DFT results

1. amorphous Al<sub>2</sub>O<sub>3</sub> with 7.2 OH groups/nm², C atom (in a molecule with no bond to the surface; bonded to 3 H and Si; C-Si 1.84 Å) of intact adsorbed SiMe3Cl, adsorbate coverage of 0.90 per nm²: r²SCAN on r²SCAN+rVV10 geometries (remark: one small patch, and a learned potential made the glass; the surface is metastable, as it has a lower form; at best metastable, as a reacted form is lower) ground-state QTAIM charge of C -0.89 e, Q<sub>Bader</sub> of C (final state, incl. core-hole charge) -1.49 e, Bader electron gain ΔN of the adsorbate in response to core ionization (overestimates the transferred charge) 0.10
2. germanium (Ge), germanium self-interstitial (Ge<sub>i</sub>), at the measured lattice, charge +1, spin 1/2, about Cs symmetry, nucleus: Ge with 4 Ge at 2.44 to 2.46 Å, 3.39 Å from the atom with the most spin, mean of 2 alike: DD-PBE0 on HSE06 geometries (remark: this charge is never the stable one; the isotropic part lacks core polarization) ⁷³Ge Fermi contact hyperfine interaction -8.90 MHz, b(⁷³Ge) (hyperfine tensor with A∥ = a + 2b) -0.29 MHz
3. reaction HI* + O* → OH* + I* on Si-terminated MnP-type RhSi(011) (axes b < a < c): harmonic transition-state theory on rev-vdW-DF2 (remark: this method missed its lab check on barriers; probably too high; no saddle, as the path falls straight to the products) common logarithm of the rate constant of the back reaction in s⁻¹ per site, at 300 °C and unit coverages -6.1
4. amorphous HfO<sub>2</sub> with an OH coverage of 6.7 nm⁻², etch step *Hf + *OH + HF(g) + H2O(g) → *Hf-F + H2O(g) + H2O(g) (HF turning OH into H2O, with H2O as the proton's relay), surface area of 1.19 nm² per cell: transition-state theory on HSE06-D3(BJ)//r²SCAN+rVV10 (remark: not checked against measurements; one patch of a glass that a learned potential made; the barrier may be largely the molecule's release from another site; the products lie above the transition state) log10 k (k in s⁻¹) at 25 °C, starting from the adsorbed state 6.1, log10 k (k in s⁻¹) at 250 °C, starting from the adsorbed state 8.9, log10 k (k in s⁻¹) at 600 °C, starting from the adsorbed state 10.3
5. the first transition state in the aqueous cleavage of the Si-H bond of Si(GeH3)2(OH)-H (a cluster model of SiGe) by OH⁻, 3 further explicit waters, etchant at 1 mol/L, associative path; at this point: Si-O forms and 2 H transfers: B3LYP-D4/C-PCM silicon–hydrogen separation along the bond to the leaving group 1.513 Å, imag. freq. (abs. value) 128 1/cm, r(Si–O, forming) 2.428 Å, angle θ between the incipient bond and the bond to the leaving group (LG) 177 deg
6. gaseous InCp, name: (cyclopentadienyl)indium: binary-encounter-Bethe (BEB) theory on Hartree-Fock orbitals with an ωB97M-V threshold (remark: not checked against measurements) maximum total electron-impact ionization cross section 15.4 Å², peak position of the electron-impact ionization cross section 70 eV
7. Pca2_1 HfO<sub>2</sub>:W with 6.25% W and 3.12% charge-compensating vacancies, both on the cation sublattice, zero external stress, one Hf<sub>29</sub>W<sub>2</sub>O<sub>64</sub> SQS supercell, one domain, index 1 for the long axis and 3 for the polar axis, pointing along P relative to fluorite: r2SCAN (remark: not checked against measurements) e33 -1.87 C/m², e31 -3.24 C/m², e32 -2.11 C/m², e15 -0.46 C/m², e24 0.41 C/m²
8. gaseous Fe(PF3)2, name: bis(trifluorophosphine)iron: ωB97M-V//ωB97X-D3(BJ) Fe 3d character of the orbital vacated on vertical ionization 83 %, P 3p character of the orbital vacated on vertical ionization 9 %, root-mean-square radius of the orbital emptied on vertical ionisation 1.1 Å
9. gas-phase dissociation SnMe3(dmp) → SnMe3 + dmp, dmp: 3-dimethylaminopropyl: ωB97M-V//ωB97X-D3(BJ) (remark: not checked against measurements) bond dissociation energy (BDE) at 0 K 2.95 eV
10. the gas-phase dissociation GaH3(NMe3) → GaH2(NMe3) + H: CCSD(T)//ωB97X-D3(BJ) (remark: not checked against measurements) bond dissociation energy (BDE) at 0 K 3.59 eV
11. V_O near the a-HfO<sub>2</sub>/a-InGaZnO<sub>4</sub> interface, 6.7 Å into the amorphous InGaZnO4 from interface 2, total charge 0, reaction: the O vacancy + H2 → 2 H on its cations: r2SCAN (remark: one path at one site in one model; may include a change elsewhere in the stack; the reactants have a lower arrangement; not checked against measurements) E<sub>IS</sub> relative to neutral site + H<sub>2</sub>(g) 0.70 eV
12. bare (100) face of TiN, reaction MoO2Br2 → MoO2Br* + Br* at a full inhibitor layer of bis(dimethylamino)dimethylsilane (bound by SiMe2(NMe2)2 → SiC4H12N* + C2H6N*; 1.1 per nm²), less one molecule per cell,, A = 1.78 nm² per cell: r²SCAN+rVV10 (remark: not checked against measurements; its electronic state is in doubt) transition-state energy relative to the separated reactants -4.39 eV, barrier height measured from the adsorbed state 0.73 eV, change in transition-state energy on inhibition, inhibited minus uninhibited, most favourable site on each surface -0.19 eV, ΔE<sub>rxn</sub> (separated reactants → adsorbed products) -4.54 eV